Computed values

(V_O + F) near the interface of amorphous SiO2 with overlying monoclinic HfO2(001), 0.7 Å into the monoclinic HfO2 from interface 1 by HISS (remark: one site in one model; shallow levels aren't counted; its rebonding leaves an atom further out short of a bond) => stable charge q for EF at the VBM of monoclinic HfO2 1 e, stable q for EF = CBM of monoclinic HfO2 -1 e